Computed values

Nb_3 cluster adsorbed on the α-cristobalite SiO2(101) surface at a coverage of 4.9 single silanols/nm², lowest-energy structure found, unreacted with the surface
functional: r²SCAN+rVV10
remark: this method missed its lab check; may include a change of the surface itself; rests on an intact structure that is metastable against reacting with the surface
cluster binding energy per atom vs. separated adatoms on the surface (positive = bound): 2.17 eV
energy cost of splitting off one atom as an isolated adatom: 3.28 eV
excess energy per atom relative to the bulk metal: 3.55 eV
cohesive energy per atom of the adsorbed cluster, including its bonding to the surface, vs. free atoms (positive = bound): 3.21 eV

Ni(CH2CHCH2)Cp adsorbed on Ni-terminated δ-Ni2Si(100) (axes b < a < c) precovered with 13.4 Si per nm², slab cell with a surface area of 1.05 nm²
functional: RPBE//rev-vdW-DF2
remark: the same calculation in rev-vdW-DF2 missed its lab check on clean surfaces; it binds differently on the clean surface
change in adsorbate binding energy from the clean surface (positive = weakened, negative = strengthened): 0.32 eV

amorphous phase of In-Ga-Zn-O with 1:3:2 cation stoichiometry, O atom (bonded to 2 In and 1 Ga; to 1 In and 2 Ga without the defect; 2.47 Å from the defect) at interstitial H (charge -1; as H on metal; nearest metals In at 1.8 Å, In at 2.3 Å, Ga at 2.4 Å, Ga at 2.7 Å and Ga at 3.1 Å)
functional: DFT (r2SCAN)
remark: such values missed their lab check; a learned potential made the glass; usually not the lowest form at this charge; includes a lasting rearrangement of the glass
¹⁷O NMR quadrupolar coupling parameter C_Q: 4.67 MHz
EFG asymmetry parameter η: 0.35

α-Al2O3 (R-3c), C at the O position next to Ga at the Al position (C_O–Ga_Al), charge 0, spin 1, about C1 symmetry, nucleus: Al with 5 O at 1.83 to 2.06 Å and 1 C at 2.08 Å, 2.08 Å from the atom with the most spin
functional: DD-PBE0 on HSE06 geometries
remark: the isotropic part lacks core polarization
²⁷Al isotropic hyperfine coupling constant: 33.2 MHz
axial part b of the aluminum-27 hyperfine interaction (A∥ = A_iso + 2b): 6.07 MHz

near-interfacial V_In defect containing 3 added H atoms, a-HfO2 on a-In2O3, d_int = 3.0 Å (in a-In2O3, from interface #1)
functional: hybrid DFT (HSE06)
remark: one site in one model; the glass itself may hold the carrier; includes a wider rearrangement of the stack; an unsure charge correction; this method missed its lab check
ε(+6/+2) − E_VBM, a-In2O3: 1.32 eV

fluorinated wurtzite ZnO(0001), with 5.6 bridging F per nm², surface F atom (bonded to H and Zn; 0.7 Å above the adsorbate-free surface's top heavy atom; one of 2 alike) beside reacted acetic acid (split into C2H3O2 (on Zn) and H (on F)), coverage 0.92 per nm²
functional: r²SCAN+rVV10
remark: the slab has an unscreened polarization field; other products may be lower
fluorine–hydrogen bond length: 1.15 angstrom
fluorine–zinc bond length: 1.96 angstrom

reaction Al(CH3)3* → Al(CH3)2* + CH3* on the Al/Sc termination of Al3Sc(111) precovered by N(CH3)2 at 4.3 per nm², slab cell with a surface area of 1.16 nm²
functional: harmonic transition-state theory on RPBE//rev-vdW-DF2
remark: the surface itself rearranges; the saddle has no imaginary mode on a rigid slab; the layer rearranges into a higher form than its reference, and a lower one may exist; the barrier may be too low, as DFT didn't follow the whole path; the reactant is unbound in this method, so this means little
log10 of the forward rate coefficient in s⁻¹ at 200 °C: -5.9
log10 of the forward rate coefficient in s⁻¹ at 300 °C: -2.8
log10 of the forward rate coefficient in s⁻¹ at 400 °C: -0.6

β-Si3N4 (P6_3/m), Si on the N site next to Si on the N site (Si_N–Si_N), net charge -2, at the N lattice position having 3 Si atoms 1.73 to 1.74 Å away
functional: DFT (r2SCAN)
remark: such values missed their lab check
initial-state N 1s core-level shift ΔE_B with respect to the perfect crystal for the atom at 2.6 Å from the defect centre: -1.59 eV
initial-state N 1s core-level shift ΔE_B with respect to the perfect crystal for the atom at 3.5 Å from the defect centre: -0.75 eV
nitrogen 1s initial-state chemical shift in binding energy, referenced to the perfect lattice and averaged over the 2 atoms in the lower-valued of 2 distinct sets lying 3.8 Å from the centre of the defect: -1.22 eV
N 1s BE shift vs. defect-free bulk in the initial-state approximation (single atom 3.8 Å from the defect centre, higher-valued of 2 environments at this distance): -1.00 eV
initial-state N 1s core-level shift ΔE_B with respect to the perfect crystal for the atom at 3.9 Å from the defect centre: -0.99 eV
initial-state N 1s core-level shift (CLS) in binding energy vs. pristine bulk, mean over 2 atoms 4.1 Å from the defect centre: -0.74 eV

H adatom on Ru(10-15) precovered with 8.9 H atoms per nm², slab cell with a surface area of 1.69 nm²
functional: rev-vdW-DF2
smallest bond length between H of the adsorbate and Ru of the surface: 1.90 angstrom

amorphous phase of In-Ga-Zn-O with 2:1:2 cation stoichiometry, hydroxyl's O at interstitial H (charge +1)
functional: LAK on r²SCAN geometries
remark: such values missed their lab check; a learned potential made the glass; some sites aren't minima in HSE06; some sites include a lasting rearrangement of the glass
mean abs(C_Q) of ¹⁷O bonded to 2 In and 1 Zn (6 sites): 4.80 MHz
mean abs(C_Q) of ¹⁷O bonded to 1 In and 1 Zn (4 sites): 5.64 MHz
mean abs(C_Q) of ¹⁷O bonded to 1 In and 2 Zn (4 sites): 5.99 MHz

F-covered monoclinic HfO2(-111), 18.3 F atoms/nm², reaction Hf* + F* + CH3SH(g) → Hf(SCH3)* + HF(g) at a top Hf atom (originally bonded to 6 F; already out on the surface, 6.3 Å from its lattice site), rebuilt surface structure, A_cell = 1.31 nm²
functional: HSE06-D3(BJ)//r²SCAN+rVV10
remark: not checked against measurements; the surface has many rebuilt forms, and lower ones may exist; the surface is metastable, as it has a lower form
ligand-uptake reaction energy: 0.74 eV

near-surface F diffusion into the Si-terminated TaSi2(10-12) slab, weakest-bound F_ads of 5 per cell (4.9 atoms nm⁻²), starting in the first 2.15 Å below the surface and ending 2.15–4.3 Å below it, both at minimum-energy sites, coadsorbates staying on the surface
functional: rev-vdW-DF2
remark: not checked against measurements; a host atom moved far off its site; a lower route may have been missed; the saddle leads to a state with a displaced host atom; not the effective barrier, as the route passes a lower minimum that would trap the atom
E_TS − E_IS without zero-point energy: 0.95 eV

amorphous phase of In-Ga-Zn-O with 2:1:1 cation stoichiometry, In atom (bonded to 6 O at 2.11 to 2.43 Å), quenched, defect-free, sample ID 8
functional: DFT (r2SCAN)
remark: such values missed their lab check, which had only other elements; a learned potential made the glass
QCC C_Q for In-115: -265 MHz
EFG asymmetry parameter η: 0.38

hydroxylated m-ZrO2(001) at a bridging OH coverage of 7.5 nm⁻², C atom (in C4H10AlO; bonded to H, O and 2 C) of the adsorbed product of the step O-H* + AlMe2(OiPr) → O-AlMe(OiPr)* + CH4, adsorbed at an areal density of 0.93/nm²
functional: PBEsol ΔSCF on r²SCAN+rVV10 geometries
remark: its lab check passed, but had no case like this; the product may have lower forms
BE(C 1s) relative to E_vac of the surface prior to adsorption (single-line experimental calibration): 290.98 eV

reaction Si3H8* + I* → SiH3SiH2SiH2* + HI* on Si-terminated tetragonal MoSi2(112) precovered with 5.6 I per nm², slab cell with a surface area of 1.24 nm²
functional: optB88-vdW//rev-vdW-DF2
remark: not checked against measurements; the surface itself rearranges; the layer rearranges into a higher form than its reference, and a lower one may exist; the search may have missed a lower arrangement of the layer
surface reaction energy ΔE, each adsorbate in its own cell: 0.56 eV

CH2CHCHC* → CHCHCHC* + H* step on the (101) face of Al/Cu-terminated θ-CuAl2
functional: r²SCAN+rVV10//rev-vdW-DF2
remark: the same calculation in rev-vdW-DF2 missed its lab check; the surface itself rearranges
barrier height from the adsorbed reactant to the transition state: 1.10 eV

bixbyite In2O3, Al at the In position next to Mo at the In position (Al_In–Mo_In), charge +3, C1 symmetry, local vibrational mode: the 2nd highest of 3 found about its light atoms, mostly of atoms other than the defect's Al, in a phonon gap
functional: HSE06 at r²SCAN's lattice
remark: its lab check passed, but had no case like this; the structure may be metastable in r2SCAN; further local modes may be missing
harmonic frequency: 278 cm-1

rutile TiO2 (P4_2/mnm), Pt at the Ti position (Pt_Ti), charge -1, spin 1/2, about D2h symmetry, nucleus: Ti with 6 O at 1.88 to 1.99 Å, 3.58 Å from the atom with the most spin, mean of 4 alike
functional: DD-PBE0 on HSE06 geometries
remark: hardly checked against measurements for such a metal; much of the isotropic part may be the PAW potential's error; the orbital term is left out, and may be large
⁴⁷Ti isotropic hyperfine coupling constant: 5.25 MHz

defect complex of W_Ga and H near the interface of amorphous HfO2 on amorphous InGaZnO4, d_int = 1.4 Å (in a-InGaZnO4, from interface #1)
functional: HISS
remark: one site in one model; one charge is only metastable; the glass itself may hold the carrier; includes a wider rearrangement of the stack; not checked against measurements
ε(+2/+1) − E_VBM, a-InGaZnO4: 4.35 eV
ε(+2/0) − E_VBM, a-InGaZnO4: 4.21 eV

a-InGaO (In:Ga = 3:1), In atom (bonded to 6 O; 3.94 Å from the defect) at interstitial H (charge -1; as a hydroxyl; nearest metals In at 2.3 Å, In at 2.4 Å, In at 2.7 Å, In at 2.9 Å and In at 2.9 Å)
functional: DFT (r2SCAN)
remark: not checked against measurements; a learned potential made the glass; metals trap two of the electrons, and in HSE06 such forms are almost never as stable as charge +1; without the cell's charged background, about 0.2 eV higher per unit of positive charge; with the core hole its sign may differ
initial-state In 1s core-level binding energy shift relative to the In average in the defect-free film: -0.68 eV
initial-state indium 1s core-electron binding energy minus that of the same atom without the defect: 0.11 eV

a-InZnO (In:Zn = 1:3), In atom (with a share of the trapped electrons; neighbours O at 2.12, 2.18, 2.28 and 2.30 Å; nearest metal Zn at 2.86 Å; 1.71 Å from the defect) at an O vacancy with one H 2.4 Å away (charge -1; as H on metal; the missing O was bonded to 1 In and 3 Zn; the metals nearest to the vacant site are In at 1.7 Å, Zn at 1.8 Å, Zn at 2.0 Å, Zn at 2.3 Å and In at 3.3 Å)
functional: LAK on r²SCAN geometries
remark: such values missed their lab check, which had only other elements; a learned potential made the glass; it may ionize in a larger cell; metals trap two of the electrons, and in HSE06 such forms are almost never as stable as charge +1
QCC C_Q for In-115: -266 MHz
EFG asymmetry parameter η: 0.85

O-site Cl in amorphous In-Ga mixed oxide ([In]:[Ga] = 1:1), O site originally coordinated by two Ga at 1.84 and 1.86 Å and one In at 2.08 Å
functional: DFT (r2SCAN)
remark: a learned potential made the glass; not checked against measurements; one site in one model; a lower form exists; includes a lasting rearrangement of the glass
Fermi level, counted upwards from the conduction band minimum, at which the ion takes two electrons and parts into a neutral O vacancy and a distant ion (charge +1): 0.60 eV

TiN(111), with a full layer of NH in the places of the next N, C atom (in C6H18N3Ti; bonded to 3 H and N; one of 2 alike) of the adsorbed product of the step N-Ti(NEtMe)3* + NH3 → N-Ti(NH2)(NEtMe)2* + HNEtMe (earlier: Ti(NEtMe)4 binds at N-H and loses NEtMe as HNEtMe), coverage 1.08 per nm²
functional: r²SCAN ΔSCF on r²SCAN+rVV10 geometries
remark: its lab check passed, but had no case like this; an idealized termination; the product may have lower forms; the hole is probably overscreened in this small cell
C 1s binding energy (referenced to the Fermi level, calibrated to one measured line): 285.91 eV

aqueous-phase [Ce(C3H6NO2)(H2O)6]2+, distorted dodecahedral, doublet, ligand bound by 2 carboxyl O; ligand, in any protonation state: β-alaninate
functional: ωB97M-V/SMD//B3LYP-D4 with no outer waters
Ce partial atomic charge (IAO): 1.53 e
intrinsic atomic orbital charge on the β-alaninate ligand: -0.44 e
average intrinsic atomic orbital (IAO) charge per coordinated water molecule: 0.15 e
IAO charge on the most positive H: 0.431 e
spin population at the Ce center: 1.01